First-principles data

Kr [Fm-3m], +1% biaxial strain in the (111) plane by HSE06+D3 => cell parameter a 6.050 angstrom, density 2.513 g/cm^3, mean nearest-neighbour (NN) spacing 4.261 angstrom, shortest Kr–X distance (X in the first shell) 4.261 angstrom, maximum distance from Kr to its first-shell neighbors 4.295 angstrom; vs observed: unstrained Kr (fcc, Fm-3m): a = 5.721 Å (58 K); unstrained Kr (solid, Fm-3m): density 2.801 g/cm³ (115.76 K, solid at melting point)
manganese(II) hexafluorotitanate (MnTiF6) [Fm-3m] by PBEsol => cell parameter a 7.904 angstrom, density 2.917 g/cm^3, mean nearest-neighbour (NN) spacing 1.901 angstrom, shortest Mn–X distance (X in the first shell) 2.075 angstrom, maximum distance from Mn to its first-shell neighbors 2.075 angstrom; vs observed: MnTiF6 (VF3 type, R-3c): density 3.09 g/cm³ (powder, X-ray density)
chalcopyrite copper indium telluride, under uniaxial strain of -0.75% in the [001] direction by HSE06 => cell parameter a 6.263 angstrom, cell parameter along the c axis 12.44 angstrom, density 5.902 g/cm^3, mean nearest-neighbour (NN) spacing 2.659 angstrom, shortest In–X distance (X in the first shell) 2.810 angstrom, maximum distance from In to its first-shell neighbors 2.810 angstrom; vs observed: unstrained CuInTe2 (chalcopyrite, I-42d): a = 6.167 Å, density 6.1 g/cm³
AuIn2 [Pnma], -1.6% biaxial strain in the (100) plane by r2SCAN => cell parameter a 7.686 angstrom, b-axis lattice constant 4.107 angstrom, cell parameter along the c axis 8.480 angstrom, density 10.59 g/cm^3, mean nearest-neighbour (NN) spacing 2.792 angstrom, shortest In–X distance (X in the first shell) 2.731 angstrom; vs observed: unstrained AuIn2 (Fm-3m): density 10.3 g/cm³
In2Ga5PSb6 [R3m], under uniaxial strain of +1.2% in the [0001] direction by r2SCAN => cell parameter a 4.347 angstrom, cell parameter along the c axis 75.90 angstrom, density 5.373 g/cm^3, mean nearest-neighbour (NN) spacing 2.640 angstrom, shortest In–X distance (X in the first shell) 2.759 angstrom, maximum distance from In to its first-shell neighbors 2.841 angstrom
C30H32N2O2 [P-1], at 4 gigapascals by r2SCAN+D3(BJ) => cell parameter a 7.047 angstrom, density 1.595 g/cm^3, mean nearest-neighbour (NN) spacing 1.146 angstrom, shortest H–X distance (X in the first shell) 1.078 angstrom, maximum distance from H to its first-shell neighbors 1.093 angstrom, dilatation ΔV/V -15.27 %
B11 TiAu [P4/nmm], under uniaxial strain of -1.6% in the [001] direction by r2SCAN => cell parameter a 3.348 angstrom, cell parameter along the c axis 5.993 angstrom, density 12.10 g/cm^3, mean nearest-neighbour (NN) spacing 2.723 angstrom, shortest Au–X distance (X in the first shell) 2.723 angstrom, maximum distance from Au to its first-shell neighbors 3.348 angstrom; vs observed: unstrained TiAu (TiCu type (B11), P4/nmm): a = 3.33 Å (room-temperature phase)
CuNCO [Cm] by r2SCAN => cell parameter a 6.638 angstrom, b-axis lattice constant 11.47 angstrom, cell parameter along the c axis 5.579 angstrom, density 3.304 g/cm^3, mean nearest-neighbour (NN) spacing 1.370 angstrom, conventional unit cell angle β 91.62 degrees